Simulation summary

[r²SCAN+SOC] La₂ZnSi in P2₁/m (remark: doubtful: it includes the strain energy of another functional's geometry): heat of formation = -0.58 eV/atom
[HSEsol] PtNiCu₂Al₆ in P3m1, neutral V(Al) defect (site 3 of 6), 30-atom cell: electronic DOS in a window of about ±0.4 eV centered on the Fermi energy = 0.189 states/eV per atom